[hybrid DFT (HSE06)] diamond cubic Si [Fd-3m], Ir on Si's site, charge 0, spin 1/2, about C3v symmetry, nucleus: Si with 4 Si at 2.35 to 2.36 Å, 3.95 Å from the atom with the most spin, mean of 3 alike (remark: the isotropic part lacks core polarization): isotropic ²⁹Si hyperfine coupling a = -40.5 MHz, axial ²⁹Si hyperfine coupling b (A∥ = a + 2b) = -5.52 MHz
[r2SCAN on HSE06 geometries] β-Si3N4, boron substitutional on silicon neighboring hydrogen in an interstitial position, charge -1, spin 1/2, about C1 symmetry, nucleus: Si with 4 N at 1.73 to 1.74 Å, 2.79 Å from the atom with the most spin (remark: this charge is never the stable one; the isotropic part lacks core polarization): isotropic ²⁹Si hyperfine coupling a = -2.51 MHz, axial ²⁹Si hyperfine coupling b (A∥ = a + 2b) = -0.49 MHz
[hybrid DFT (HSE06)] 4H-SiC, boron substitutional on carbon neighboring a fluorine substitutional on carbon, 4H polytype, charge +1, spin 1/2, on the quasi-cubic site of C and the quasi-cubic site of C, about C1 symmetry, nucleus: Si with 3 C at 1.84 to 1.86 Å, with the most spin (remark: this charge is never the stable one; the isotropic part lacks core polarization): isotropic ²⁹Si hyperfine coupling a = -168 MHz, axial ²⁹Si hyperfine coupling b (A∥ = a + 2b) = -44.6 MHz